compound, space group, case, theory, surface energy [J/m2]
ScAsTe, "P4/nmm, No. 129", (001) slab, r²SCAN+rVV10, 0.36
Nowotny phase Nb5Si3N, -, (0001) slab, DFT (r2SCAN), 2.33
HfMgBr6, "P-31c, No. 163", (2-1-14) slab, r²SCAN+rVV10, 0.24
Co21Mn2B6, "Fm-3m, No. 225", (110) slab, DFT (r2SCAN), 2.55
TaHf4ScGe4, "P4/m, No. 83", (210) slab, DFT (PBEsol), 1.97
half-Heusler ZnNiSb, -, "(111) slab, without spin polarization", DFT (r2SCAN), 0.97
Cu2CdGeTe3S, Cm, (010) surface, r²SCAN+rVV10, 0.61
IrHfGe, "Pnma, No. 62", (100) slab, DFT (PBEsol), 2.21